Simulation summary

When an O atom (bonded to 1 In and 2 Zn; 3.02 Å from the defect) at an O vacancy holding two H (charge +2; as one H on metal and a hydroxyl; the missing O was bonded to 2 Ga and 1 Zn; nearest metals Ga at 1.8 Å, Zn at 2.0 Å, Ga at 2.7 Å, Zn at 3.1 Å and Zn at 3.6 Å) in amorphous InGaZnO4 of low density (5.24 g/cm³) is calculated with r2SCAN meta-GGA (remark: not checked against measurements; a learned potential made the glass; without the cell's charged background, about 0.2 eV higher per unit of positive charge; with the core hole its sign may differ), the initial-state O 1s binding-energy shift (relative to its element's mean in the defect-free film) is 0.16 eV and the initial-state O 1s binding-energy shift (relative to the same atom without the defect) is 0.19 eV.